According to r2SCAN+D3(BJ), TiTeSe2S2 [P-1] (+3.6% biaxial strain in the (100) plane) has a lattice parameter along the a axis of 7.018 Å, a cell length b of 7.319 Å, a lattice constant c of 7.569 Å, a crystal density of 4.417 g/cm3, an average nearest-neighbour interatomic distance of 2.534 Å and a shortest S nearest-neighbour distance of 2.442 Å.
At the hybrid DFT (HSE06) level, TaWAs₂ [Imm2] shows an average DOS within approximately ±0.2 eV of the Fermi level of 0.270 states/eV per atom and a mean Fermi speed of 6.349 10⁵ m/s.
At the DFT (PBEsol) level, Mg₂PdO₄ [Cmmm] shows a bulk modulus of 119 GPa.
According to DFT (r2SCAN), Al₂S₃ [Pbcn] has a lowest zone-centre optic mode frequency (negative when imaginary) of 124.5 cm-1.
At the M06-HF level, CsLiCd₃O₄ [Cm] shows a calculated direct band gap of 9.113 eV.
According to hybrid DFT (HSE06), Rb2TlI3 [Immm] has a longest Tl bond length in the first coordination shell of 3.663 Å.
According to DFT (PBEsol), RhAsSe [P2₁3] ((111)-plane biaxial strain: -0.75%) (remark: without LO-TO splitting) has a top zone-centre optical mode of 282 cm-1.
At the hybrid DFT (HSE06) level, WRuAl [P3₁12] (using the WCuAl cell parameters) shows an average DOS within approximately ±0.2 eV of the Fermi level of 0.491 states/eV per atom.